C2H9N5S7 in P-1, triclinic; r2SCAN meta-GGA; computed band gap 0.72 eV
Fe4Pd3Ni in I4/mmm, +1.6% biaxial strain in the (001) plane; DFT (PBEsol); strain normal to the (001) plane -1.595 %
KFeHf2O6 in Amm2, orthorhombic; r2SCAN+rVV10 (remark: not the ground state); magnetic moment 0.50 μB/atom
MnNb2Se6 in C2/m, monoclinic; HSE06 hybrid DFT (remark: not the ground state); magnetic moment 0.34 μB/atom
Fe6SnSi in P4/mmm; r2SCAN meta-GGA; magnetic moment 1.74 μB/atom
PtCuZn4 in C2/m, monoclinic; r2SCAN meta-GGA; volume 13.6 Å³/atom
TaPCl in Cm, +2% biaxial strain in the (001) plane, other dimensions held; MS0; density of states within about 0.2 eV of the Fermi level 0.254 states/eV per atom
Ru2Al3 in I4/mmm, tetragonal; PBEsol+DMFT; largest lasting moment of a d shell in the paramagnet 0.044 μB; largest instantaneous moment of a d shell 1.365 μB; mass enhancement of the quasiparticles 1.081
Zr6NiBi2 in P-62m, hexagonal; HISS; computed band gap 0.00 eV
Hf2MoAs6 in C222; PET-OMAD-S (machine-learned potential); bulk modulus 129 GPa
Ru2RhAl3 in P4/mmm, tetragonal; HSE06 hybrid DFT; computed band gap 0.00 eV
Rb2SbSeCl5 in I4mm, +2.25% shear strain between [110] and [001]; r2SCAN meta-GGA; computed smallest direct gap 0.251 eV